Relaxed structures from a DFT study of an ordered monolayer of the alkyne C8H6 (R-C≡CH → RCC* + ½ H2, R = phenyl) on bare Co(0001)

They can include metastable forms, forms that only their symmetry keeps from distorting, and reference structures, such as a clean host or a free molecule. Many lattices were held, and may come from another functional. Learned potentials proposed many of the starting structures, and made any amorphous part.

A slab (16 C, 32 Co and 10 H atoms, net moment 48.6 μB), relaxed in rev-vdW-DF2 with the first 16 atoms held:
58
Lattice="-1.2317 6.3999 0 -6.1583 -2.1333 0 0 0 30" pbc="T T F"
Co -6.158 -0.711 1
Co -3.695 -0.711 1
Co -4.927 1.422 1
Co -2.463 1.422 1
Co -6.158 3.556 1
Co -3.695 3.555 1
Co -1.232 3.555 1
Co -2.463 5.689 1
Co -4.927 -1.422 3.001
Co -6.158 0.711 3.001
Co -3.695 0.711 3.001
Co -1.232 0.711 3.001
Co -4.927 2.844 3.001
Co -2.463 2.844 3.001
Co -3.695 4.978 3.001
Co -1.232 4.978 3.001
Co -6.155 -0.73 5.033
Co -3.703 -0.707 5.025
Co -4.931 1.429 5.014
Co -2.454 1.438 5.014
Co -3.691 3.54 5.033
Co -6.149 3.571 5.012
Co -1.242 3.561 5.022
Co -2.469 5.696 5.019
Co -4.91 -1.368 7.045
Co -6.235 0.646 6.958
Co -3.64 0.7 6.965
Co -1.26 0.732 7.015
Co -4.953 2.862 7.004
Co -2.447 2.903 7.045
Co -3.762 4.914 6.97
Co -1.169 4.968 6.964
C -4.968 1.447 8.141
C -2.478 5.712 8.148
C -4.886 0.128 8.542
C -2.422 4.394 8.557
H -2.512 1.79 9.486
H -5.274 4.066 9.46
C -4.852 -0.377 9.921
C -2.362 3.904 9.941
C -2.442 2.541 10.28
C -5.607 4.742 10.255
H -5.672 1.463 10.703
H -2.169 5.91 10.724
C -5.28 0.475 10.96
C -2.24 4.85 10.982
C -2.424 2.139 11.614
C -5.532 4.34 11.586
H -5.129 3.354 11.828
H -2.495 1.076 11.857
C -5.206 0.067 12.288
C -2.211 4.443 12.312
C -4.709 -1.2 12.608
C -2.316 3.087 12.635
H -5.537 0.745 13.078
H -2.115 5.194 13.102
H -4.635 -1.515 13.652
H -2.303 2.767 13.681

A slab (32 Co atoms, net moment 52.8 μB), relaxed in rev-vdW-DF2 with the first 16 atoms held:
32
Lattice="-1.2317 6.3999 0 -6.1583 -2.1333 0 0 0 30" pbc="T T F"
Co -6.158 -0.711 1
Co -3.695 -0.711 1
Co -4.927 1.422 1
Co -2.463 1.422 1
Co -6.158 3.556 1
Co -3.695 3.556 1
Co -1.232 3.556 1
Co -2.463 5.689 1
Co -4.927 -1.422 3.001
Co -6.158 0.711 3.001
Co -3.695 0.711 3.001
Co -1.232 0.711 3.001
Co -4.927 2.844 3.001
Co -2.463 2.844 3.001
Co -3.695 4.978 3.001
Co -1.232 4.978 3.001
Co -6.156 -0.711 5.045
Co -3.693 -0.71 5.045
Co -4.924 1.423 5.045
Co -2.461 1.422 5.046
Co -6.155 3.556 5.046
Co -3.693 3.556 5.046
Co -1.229 3.556 5.046
Co -2.461 5.69 5.045
Co -4.926 -1.421 6.984
Co -6.156 0.711 6.982
Co -3.694 0.712 6.983
Co -1.23 0.711 6.983
Co -4.925 2.845 6.983
Co -2.463 2.845 6.984
Co -3.694 4.978 6.983
Co -1.231 4.978 6.984

A slab (16 C, 32 Co and 10 H atoms, net moment 48.5 μB), relaxed in rev-vdW-DF2 with the first 16 atoms held:
58
Lattice="-9.8533 0 0 0 -4.2666 0 0 0 30" pbc="T T F"
Co -7.39 -2.844 1
Co -4.927 -2.844 1
Co -2.463 -2.844 1
Co 0 -2.844 1
Co -8.622 -0.711 1
Co -6.158 -0.711 1
Co -3.695 -0.711 1
Co -1.232 -0.711 1
Co -8.622 -3.555 3.001
Co -6.158 -3.555 3.001
Co -3.695 -3.555 3.001
Co -1.232 -3.555 3.001
Co -7.39 -1.422 3.001
Co -4.927 -1.422 3.001
Co -2.463 -1.422 3.001
Co 0 -1.422 3.001
Co -9.848 -2.853 5.012
Co -4.922 -2.852 5.011
Co -7.401 -2.833 5.031
Co -2.473 -2.834 5.031
Co -8.603 -0.712 5.012
Co -6.158 -0.721 5.023
Co -3.676 -0.712 5.012
Co -1.231 -0.722 5.021
Co -8.616 -3.59 7.006
Co -6.247 -3.587 6.961
Co -3.69 -3.589 7.006
Co -1.32 -3.587 6.962
Co -9.832 -1.367 6.964
Co -7.33 -1.438 7.048
Co -4.906 -1.367 6.963
Co -2.403 -1.438 7.048
C -9.842 -2.877 8.137
C -4.918 -2.876 8.138
C -6.035 -2.174 8.551
C -1.105 -2.173 8.551
H -8.096 -0.594 9.529
H -3.166 -0.594 9.529
C -6.439 -1.93 9.943
C -1.509 -1.93 9.943
C -7.52 -1.106 10.308
C -2.589 -1.106 10.308
H -9.782 -3.198 10.676
H -4.86 -3.199 10.676
C -5.701 -2.563 10.964
C -0.77 -2.563 10.964
C -7.848 -0.932 11.65
C -2.919 -0.934 11.65
H -8.688 -0.291 11.924
H -3.759 -0.294 11.924
C -6.03 -2.382 12.303
C -1.1 -2.383 12.303
C -7.11 -1.568 12.652
C -2.181 -1.57 12.652
H -5.443 -2.884 13.078
H -0.513 -2.885 13.078
H -7.375 -1.423 13.703
H -2.446 -1.426 13.703

A slab (32 Co atoms, net moment 52.6 μB), relaxed in rev-vdW-DF2 with the first 16 atoms held:
32
Lattice="-9.8533 0 0 0 -4.2666 0 0 0 30" pbc="T T F"
Co -7.39 -2.844 1
Co -4.927 -2.844 1
Co -2.463 -2.844 1
Co 0 -2.844 1
Co -8.622 -0.711 1
Co -6.158 -0.711 1
Co -3.695 -0.711 1
Co -1.232 -0.711 1
Co -8.622 -3.556 3.001
Co -6.158 -3.556 3.001
Co -3.695 -3.556 3.001
Co -1.232 -3.556 3.001
Co -7.39 -1.422 3.001
Co -4.927 -1.422 3.001
Co -2.463 -1.422 3.001
Co 0 -1.422 3.001
Co -9.852 -2.831 5.043
Co -7.39 -2.832 5.044
Co -4.927 -2.832 5.043
Co -2.463 -2.831 5.042
Co -8.621 -0.698 5.043
Co -6.158 -0.698 5.042
Co -3.694 -0.698 5.044
Co -1.231 -0.698 5.043
Co -8.621 -3.545 6.983
Co -6.159 -3.546 6.982
Co -3.696 -3.546 6.981
Co -1.231 -3.546 6.981
Co -7.389 -1.413 6.982
Co -4.926 -1.412 6.981
Co -2.463 -1.413 6.981
Co 0 -1.411 6.982

A slab (16 C, 32 Co and 10 H atoms, net moment 49 μB), relaxed in rev-vdW-DF2 with the first 16 atoms held:
58
Lattice="0 8.5332 0 -4.9267 0 0 0 0 30" pbc="T T F"
Co -2.463 1.422 1
Co 0 1.422 1
Co -3.695 3.555 1
Co -1.232 3.555 1
Co -2.463 5.689 1
Co 0 5.689 1
Co -3.695 7.822 1
Co -1.232 7.822 1
Co -3.695 0.711 3.001
Co -1.232 0.711 3.001
Co -2.463 2.844 3.001
Co 0 2.844 3.001
Co -3.695 4.978 3.001
Co -1.232 4.978 3.001
Co -2.463 7.111 3.001
Co 0 7.111 3.001
Co -2.462 1.439 4.998
Co 0 1.434 5
Co -3.67 3.55 5.043
Co -1.249 3.549 5.049
Co -2.463 5.706 4.999
Co 0 5.7 5.001
Co -3.67 7.817 5.043
Co -1.248 7.817 5.049
Co -4.92 2.873 6.928
Co -4.919 7.139 6.928
Co -3.752 0.713 6.953
Co -1.177 0.704 6.957
Co -3.752 4.978 6.955
Co -1.177 4.97 6.957
Co -2.458 2.94 7.251
Co -2.457 7.209 7.252
C -2.483 1.375 8.17
C -2.483 5.644 8.169
C -2.247 0.098 8.645
C -2.252 4.366 8.643
H -0.381 2.675 9.724
H -0.381 6.934 9.728
C -2.07 3.988 10.055
C -2.065 8.255 10.057
C -1.048 3.118 10.473
C -1.046 7.38 10.476
H -3.696 0.978 10.697
H -3.708 5.236 10.698
C -2.907 0.296 11.025
C -2.915 4.558 11.025
C -0.87 2.841 11.826
C -0.871 7.104 11.829
H -0.065 2.174 12.141
H -0.07 6.433 12.146
C -2.747 4.259 12.375
C -2.742 8.531 12.376
C -1.72 3.406 12.782
C -1.719 7.673 12.784
H -3.412 0.445 13.115
H -3.419 4.703 13.115
H -1.584 3.173 13.841
H -1.585 7.44 13.844

A slab (16 C, 40 Co and 10 H atoms, net moment 62.8 μB), relaxed in rev-vdW-DF2 with the first 20 atoms held:
66
Lattice="-7.39 -4.2666 0 1.2317 -6.3999 0 0 0 30" pbc="T T F"
Co -6.158 -9.244 1
Co -4.927 -7.111 1
Co -2.463 -7.111 1
Co -6.158 -4.978 1
Co -3.695 -4.978 1
Co -1.232 -4.978 1
Co -4.927 -2.844 1
Co -2.463 -2.844 1
Co 0 -2.844 1
Co -1.232 -0.711 1
Co -6.158 -7.822 3.001
Co -3.695 -7.822 3.001
Co -4.927 -5.689 3.001
Co -2.463 -5.689 3.001
Co 0 -5.689 3.001
Co -6.158 -3.555 3.001
Co -3.695 -3.555 3.001
Co -1.232 -3.555 3.001
Co -2.463 -1.422 3.001
Co 0 -1.422 3.001
Co -6.15 -9.244 5.028
Co -3.705 -9.249 5.034
Co -4.927 -7.098 5.02
Co -2.467 -7.098 5.037
Co -6.161 -4.972 5.044
Co -3.695 -4.987 5.028
Co -1.242 -4.978 5.036
Co -2.474 -2.845 5
Co -0.011 -2.826 5.007
Co -1.226 -0.711 5.036
Co -3.686 -3.59 6.936
Co -1.254 -3.542 6.931
Co -4.905 -9.917 7.043
Co -3.658 -7.885 6.994
Co -6.237 -7.828 6.95
Co -2.428 -5.689 7.049
Co -4.92 -5.64 7.014
Co -0.019 -5.615 6.985
Co -2.525 -1.474 6.973
Co 0.021 -1.42 7.033
C -4.942 -7.037 8.169
C -1.211 -0.747 8.199
C -4.962 -8.357 8.546
C -1.1 -6.429 8.52
H -5.246 -4.334 9.583
H -1.585 -3.98 9.625
C -1.776 -6.13 9.788
C -5.213 -8.95 9.865
H -2.145 -8.217 10.21
C -1.953 -4.81 10.238
C -5.913 -3.79 10.26
H -6.475 -7.293 10.445
C -2.247 -7.193 10.581
C -6.054 -8.253 10.758
C -2.559 -4.564 11.47
C -6.23 -4.326 11.508
C -2.86 -6.941 11.806
H -5.808 -5.29 11.798
H -2.678 -3.534 11.817
C -6.363 -8.792 12.002
C -3.009 -5.625 12.258
C -5.842 -10.034 12.381
H -3.238 -7.776 12.402
H 0.36 -3.982 12.677
H -3.488 -5.427 13.22
H -6.097 -10.462 13.353

A slab (16 C, 40 Co and 10 H atoms, net moment 61.8 μB), relaxed in rev-vdW-DF2 with the first 20 atoms held:
66
Lattice="-12.3166 0 0 0 -4.2666 0 0 0 30" pbc="T T F"
Co -9.853 -2.844 1
Co -7.39 -2.844 1
Co -4.927 -2.844 1
Co -2.463 -2.844 1
Co 0 -2.844 1
Co -11.085 -0.711 1
Co -8.622 -0.711 1
Co -6.158 -0.711 1
Co -3.695 -0.711 1
Co -1.232 -0.711 1
Co -11.085 -3.555 3.001
Co -8.622 -3.555 3.001
Co -6.158 -3.555 3.001
Co -3.695 -3.555 3.001
Co -1.232 -3.555 3.001
Co -9.853 -1.422 3.001
Co -7.39 -1.422 3.001
Co -4.927 -1.422 3.001
Co -2.463 -1.422 3.001
Co 0 -1.422 3.001
Co -4.921 -2.854 5.025
Co -12.313 -2.848 5.029
Co -9.86 -2.846 5.018
Co -7.4 -2.842 5.021
Co -2.476 -2.834 5.044
Co -11.075 -0.707 5.019
Co -8.612 -0.718 5.018
Co -6.158 -0.727 5.022
Co -3.677 -0.709 5.03
Co -1.236 -0.717 5.032
Co -8.653 -3.586 6.942
Co -9.819 -1.428 6.945
Co -11.039 -3.572 7.014
Co -6.27 -3.599 6.959
Co -3.702 -3.579 7.028
Co -1.314 -3.567 6.981
Co -7.373 -1.459 7.032
Co -12.3 -1.35 6.979
Co -4.921 -1.368 6.976
Co -2.413 -1.423 7.049
C -12.258 -2.881 8.153
C -4.96 -2.877 8.156
C -6.103 -2.207 8.545
C -1.054 -2.188 8.573
H -8.31 -0.766 9.362
H -3.184 -0.69 9.494
C -6.594 -1.972 9.911
C -1.441 -1.892 9.958
C -7.758 -1.232 10.189
C -2.561 -1.11 10.292
H -12.098 -3.034 10.744
H -4.975 -3.101 10.775
C -5.885 -2.537 10.99
C -0.644 -2.412 11.001
C -8.215 -1.083 11.495
C -2.875 -0.86 11.626
H -9.12 -0.502 11.687
H -3.747 -0.251 11.872
C -6.338 -2.382 12.296
C -0.959 -2.155 12.33
C -7.508 -1.661 12.554
C -2.077 -1.377 12.649
H -5.779 -2.836 13.119
H -0.338 -2.575 13.124
H -7.865 -1.545 13.58
H -2.323 -1.168 13.692

A slab (40 Co atoms, net moment 65.4 μB), relaxed in rev-vdW-DF2 with the first 20 atoms held:
40
Lattice="-12.3166 0 0 0 -4.2666 0 0 0 30" pbc="T T F"
Co -9.853 -2.844 1
Co -7.39 -2.844 1
Co -4.927 -2.844 1
Co -2.463 -2.844 1
Co 0 -2.844 1
Co -11.085 -0.711 1
Co -8.622 -0.711 1
Co -6.158 -0.711 1
Co -3.695 -0.711 1
Co -1.232 -0.711 1
Co -11.085 -3.556 3.001
Co -8.622 -3.556 3.001
Co -6.158 -3.556 3.001
Co -3.695 -3.556 3.001
Co -1.232 -3.556 3.001
Co -9.853 -1.422 3.001
Co -7.39 -1.422 3.001
Co -4.927 -1.422 3.001
Co -2.463 -1.422 3.001
Co 0 -1.422 3.001
Co -9.853 -2.855 5.044
Co -7.39 -2.855 5.044
Co -4.926 -2.855 5.043
Co -2.463 -2.856 5.043
Co 0.001 -2.856 5.044
Co -11.084 -0.723 5.044
Co -8.621 -0.722 5.043
Co -6.158 -0.723 5.044
Co -3.695 -0.723 5.044
Co -1.231 -0.722 5.044
Co -11.085 -3.565 6.983
Co -8.622 -3.565 6.982
Co -6.159 -3.565 6.983
Co -3.694 -3.565 6.982
Co -1.232 -3.565 6.982
Co -9.852 -1.432 6.982
Co -7.39 -1.431 6.982
Co -4.926 -1.432 6.982
Co -2.462 -1.431 6.982
Co 0.001 -1.432 6.983

A slab (16 C, 40 Co and 10 H atoms, net moment 62.9 μB), relaxed in rev-vdW-DF2 with the first 20 atoms held:
66
Lattice="1.2316 10.6666 0 -4.9267 0 0 0 0 30" pbc="T T F"
Co -2.463 1.422 1
Co 0 1.422 1
Co -3.695 3.555 1
Co -1.232 3.555 1
Co -2.463 5.689 1
Co 0 5.689 1
Co -3.695 7.822 1
Co -1.232 7.822 1
Co -2.463 9.955 1
Co 0 9.955 1
Co -3.695 0.711 3.001
Co -1.232 0.711 3.001
Co -2.463 2.844 3.001
Co 0 2.844 3.001
Co -3.695 4.978 3.001
Co -1.232 4.978 3.001
Co -2.463 7.111 3.001
Co 0 7.111 3.001
Co -3.695 9.244 3.001
Co -1.232 9.244 3.001
Co -2.461 1.432 5.011
Co 0.004 1.418 5.007
Co -3.693 3.557 5.025
Co -1.239 3.569 5.047
Co -2.447 5.695 5.029
Co -0.004 5.684 5.041
Co -3.693 7.813 5.019
Co -1.241 7.836 5.05
Co -2.444 9.955 5.015
Co 0 9.953 5.032
Co -3.694 0.704 6.935
Co -1.254 0.729 6.934
Co -2.469 2.81 7.013
Co -0.094 2.787 6.985
Co -3.681 5.03 6.983
Co -2.471 7.087 7.026
Co -0.09 7.098 6.985
Co -3.672 9.336 6.962
Co -1.184 4.966 7.063
Co -1.198 9.261 7.056
C -3.689 3.493 8.159
C -3.679 7.83 8.182
C 0.103 4.172 8.53
C 0.141 8.57 8.497
H -0.574 0.283 9.641
C -0.509 9.125 9.694
H -1.947 3.05 9.926
C -0.371 4.525 9.882
H -1.797 7.424 10.018
H -3.808 6.069 10.133
C -0.134 10.4 10.164
C -1.51 8.413 10.381
C -1.425 3.825 10.493
C 0.298 5.526 10.61
C -1.98 0.277 11.291
C -2.133 8.971 11.494
H -1.666 1.259 11.651
C -1.799 4.122 11.804
C -0.083 5.816 11.918
H -2.926 8.417 12.003
C -1.758 10.238 11.951
H -2.631 3.58 12.261
C -1.132 5.118 12.521
H 0.44 6.6 12.471
H -3.488 0.01 12.819
H -1.434 5.355 13.544

A slab (40 Co atoms, net moment 66 μB), relaxed in rev-vdW-DF2 with the first 20 atoms held:
40
Lattice="-7.39 -4.2666 0 1.2317 -6.3999 0 0 0 30" pbc="T T F"
Co -6.158 -9.244 1
Co -4.927 -7.111 1
Co -2.463 -7.111 1
Co -6.158 -4.978 1
Co -3.695 -4.978 1
Co -1.232 -4.978 1
Co -4.927 -2.844 1
Co -2.463 -2.844 1
Co 0 -2.844 1
Co -1.232 -0.711 1
Co -6.158 -7.822 3.001
Co -3.695 -7.822 3.001
Co -4.927 -5.689 3.001
Co -2.463 -5.689 3.001
Co 0 -5.689 3.001
Co -6.158 -3.555 3.001
Co -3.695 -3.555 3.001
Co -1.232 -3.555 3.001
Co -2.463 -1.422 3.001
Co 0 -1.422 3.001
Co -6.16 -9.235 5.045
Co -3.697 -9.235 5.045
Co -4.929 -7.101 5.044
Co -2.465 -7.102 5.045
Co -0.001 -7.102 5.044
Co -6.159 -4.968 5.045
Co -3.697 -4.969 5.046
Co -1.233 -4.969 5.045
Co -2.465 -2.835 5.047
Co -0.001 -2.834 5.045
Co -4.928 -9.947 6.986
Co -6.158 -7.814 6.985
Co -3.695 -7.811 6.984
Co -1.233 -7.812 6.985
Co -4.928 -5.681 6.987
Co -2.465 -5.679 6.986
Co 0 -5.68 6.985
Co -3.696 -3.545 6.985
Co -1.231 -3.546 6.983
Co 0 -1.413 6.986

A slab (8 C, 24 Co and 5 H atoms, net moment 38.3 μB), relaxed in rev-vdW-DF2 with the first 12 atoms held:
37
Lattice="-1.2317 6.3999 0 -4.9267 0 0 0 0 30" pbc="T T F"
Co -4.927 1.422 1
Co -2.463 1.422 1
Co -3.695 3.555 1
Co -1.232 3.555 1
Co -4.927 5.689 1
Co -2.463 5.689 1
Co -3.695 0.711 3.001
Co -1.232 0.711 3.001
Co -4.927 2.844 3.001
Co -2.463 2.844 3.001
Co -3.695 4.978 3.001
Co -1.232 4.978 3.001
Co -4.941 1.422 5.025
Co -2.462 1.419 5.04
Co -3.699 3.555 5.013
Co -1.23 3.572 5.016
Co -4.93 5.691 5.029
Co -2.458 5.698 5.056
Co -4.926 2.836 6.94
Co -2.445 2.875 6.927
Co -3.706 0.802 7
Co -3.628 4.931 6.992
Co -1.221 4.961 7.034
Co -1.26 0.71 7.05
C -4.94 5.655 8.223
C -2.642 0.052 8.526
H -1.976 2.571 9.314
C -1.827 0.44 9.678
C -1.501 1.79 9.92
H -2.735 4.8 10.319
C -2.494 5.85 10.509
C -0.596 2.138 10.925
H -5.262 3.19 11.071
C -1.607 6.204 11.521
C -4.949 1.146 11.721
H -1.166 5.427 12.15
H -4.226 1.411 12.496

A slab (8 C, 24 Co and 5 H atoms, net moment 37.8 μB), relaxed in rev-vdW-DF2 with the first 12 atoms held:
37
Lattice="-7.39 0 0 0 -4.2666 0 0 0 30" pbc="T T F"
Co -4.927 -2.844 1
Co -2.463 -2.844 1
Co 0 -2.844 1
Co -6.158 -0.711 1
Co -3.695 -0.711 1
Co -1.232 -0.711 1
Co -6.158 -3.555 3.001
Co -3.695 -3.555 3.001
Co -1.232 -3.555 3.001
Co -4.927 -1.422 3.001
Co -2.463 -1.422 3.001
Co 0 -1.422 3.001
Co -4.933 -2.841 5.03
Co -2.46 -2.849 5.034
Co -0.01 -2.849 5.026
Co -6.152 -0.717 5.03
Co -3.699 -0.724 5.028
Co -1.224 -0.702 5.026
Co -6.19 -3.578 6.935
Co -3.78 -3.573 6.976
Co -1.204 -3.561 7.045
Co -7.376 -1.416 6.951
Co -4.926 -1.426 7.038
Co -2.451 -1.364 6.978
C -2.424 -2.87 8.226
C -3.627 -2.298 8.519
H -6.215 -2.734 9.31
C -4.322 -1.734 9.674
C -5.682 -2.001 9.928
H -2.584 -0.62 10.323
C -3.631 -0.852 10.535
C -6.342 -1.384 10.992
H -0.01 -1.601 11.164
C -4.291 -0.255 11.602
C -5.651 -0.509 11.83
H -3.753 -3.821 12.246
H -6.166 -0.012 12.655

A slab (24 Co atoms, net moment 38.9 μB), relaxed in rev-vdW-DF2 with the first 12 atoms held:
24
Lattice="-7.39 0 0 0 -4.2666 0 0 0 30" pbc="T T F"
Co -4.927 -2.844 1
Co -2.463 -2.844 1
Co 0 -2.844 1
Co -6.158 -0.711 1
Co -3.695 -0.711 1
Co -1.232 -0.711 1
Co -6.158 -3.556 3.001
Co -3.695 -3.556 3.001
Co -1.232 -3.556 3.001
Co -4.927 -1.422 3.001
Co -2.463 -1.422 3.001
Co 0 -1.422 3.001
Co -7.389 -2.845 5.041
Co -4.927 -2.845 5.041
Co -2.463 -2.845 5.042
Co -6.158 -0.711 5.042
Co -3.695 -0.711 5.041
Co -1.231 -0.712 5.042
Co -6.157 -3.556 6.979
Co -3.695 -3.556 6.979
Co -1.232 -3.556 6.978
Co -4.926 -1.422 6.979
Co -2.464 -1.423 6.978
Co 0 -1.423 6.978

A slab (8 C, 24 Co and 5 H atoms, net moment 38.2 μB), relaxed in rev-vdW-DF2 with the first 12 atoms held:
37
Lattice="-1.2317 6.3999 0 -4.9267 0 0 0 0 30" pbc="T T F"
Co -4.927 1.422 1
Co -2.463 1.422 1
Co -3.695 3.555 1
Co -1.232 3.555 1
Co -4.927 5.689 1
Co -2.463 5.689 1
Co -3.695 0.711 3.001
Co -1.232 0.711 3.001
Co -4.927 2.844 3.001
Co -2.463 2.844 3.001
Co -3.695 4.978 3.001
Co -1.232 4.978 3.001
Co -4.944 1.422 5.024
Co -2.462 1.421 5.042
Co -3.696 3.553 5.017
Co -1.23 3.57 5.02
Co -4.927 5.689 5.028
Co -2.456 5.699 5.058
Co -4.928 2.836 6.943
Co -2.44 2.872 6.94
Co -3.711 0.801 6.989
Co -3.616 4.93 6.998
Co -1.218 4.961 7.035
Co -1.268 0.714 7.059
C -4.93 5.663 8.205
C -2.615 0.037 8.515
H -2.771 2.493 9.632
C -1.916 0.509 9.718
H -2.138 5.031 10.055
C -2.077 1.834 10.166
C -2.279 6.051 10.42
C -1.375 2.29 11.281
C -0.34 0.118 11.525
H -1.511 3.319 11.621
C -0.495 1.44 11.955
H -5.802 5.853 12.043
H -4.852 1.806 12.812
